Computed values

Formula, Case, Functional, Remark, Result
isolated Ca⁰–Pd⁰ atom pair, "lowest-energy electronic solution found, vs. two non-interacting atoms", scalar-relativistic Hartree-Fock, not checked against measurements, interaction energy at a separation of 0.6 Å 935.1 eV; interaction energy at a separation of 0.7 Å 542.5 eV; interaction energy at a separation of 0.8 Å 315.2 eV; interaction energy at a separation of 0.9 Å 189.7 eV; interaction energy at a separation of 1 Å 118.4 eV; interaction energy at a separation of 1.1 Å 75.75 eV
isolated Mn⁰–Kr⁰ atom pair, "lowest-energy electronic solution found, vs. two non-interacting atoms", scalar-relativistic ωB97M-V, not checked against measurements, interaction energy at a separation of 0.25 Å 9370.2 eV; interaction energy at a separation of 0.3 Å 6171.3 eV; interaction energy at a separation of 0.35 Å 4188.4 eV; interaction energy at a separation of 0.4 Å 2855.1 eV; interaction energy at a separation of 0.45 Å 2018.8 eV; interaction energy at a separation of 0.5 Å 1478.4 eV